DFT results

Na₃SeO₄H (P4̄3m, #215) by SG4 → me* 0.96 m_0
strontium calcium sulfide SrCa₃S₄ (P4/mmm, #123), uniaxial strain ∥ [110]: +1.5%, transverse dimensions constant by PET-OMat-S (machine-learned potential) (remark: without LO-TO splitting) → top zone-centre optical mode 280 cm^-1